Within HSE06 ΔSCF on r²SCAN+rVV10 geometries, a C atom (bonded to 3 H and C; one of 2 alike) of intact adsorbed Mg(EtCp)2 on α-cristobalite SiO2(101) with 4.9 single silanols per nm² (coverage 0.61 per nm²) (remark: not checked against measurements) is found to have a core-level C 1s binding-energy shift (relative to C bonded to 3 H and C in gaseous Mg(EtCp)2) of -0.90 eV.